Calculated properties

Task: estimate the r2SCAN result for an O atom (bonded to 2 Ga and 1 Zn; 3.03 Å from the defect) at an O vacancy holding one H (charge +1; as H on metal; the missing O was bonded to 2 Ga and 1 Zn; nearest metals Ga at 1.7 Å, Ga at 1.8 Å, Zn at 3.4 Å, Ga at 3.9 Å and In at 3.9 Å) in InGaZnO<sub>4</sub> (amorphous, low density, 5.24 g/cm³) (remark: such values missed their lab check; a learned potential made the glass).
Answer: quadrupole coupling C_Q of ¹⁷O 4.73 MHz and field-gradient asymmetry η 0.55

Task: estimate the r2SCAN result for an O atom (bonded to 2 In and 2 Ga at 1.86 to 2.24 Å) in a-InGaZnO (In:Ga:Zn = 2:1:1) (defect-free, quenched sample 1) (remark: such values missed their lab check; a learned potential made the glass).
Answer: quadrupole coupling C_Q of ¹⁷O 2.81 MHz and field-gradient asymmetry η 0.42

Task: estimate the r2SCAN result for an O atom (bonded to 2 In and 2 Zn at 2.03 to 2.26 Å) in a-InGaZnO (In:Ga:Zn = 4:2:3) (defect-free, quenched sample 4) (remark: such values missed their lab check; a learned potential made the glass).
Answer: quadrupole coupling C_Q of ¹⁷O 2.43 MHz and field-gradient asymmetry η 0.83

Q: What does LAK on r2SCAN geometries give for an O atom (bonded to 1 In and 4 Zn at 1.98 to 2.45 Å) in a-InZnO (In:Zn = 1:3) (defect-free, quenched sample 2) (remark: such values missed their lab check; a learned potential made the glass)?
A: The quadrupole coupling C_Q of ¹⁷O is 3.26 MHz.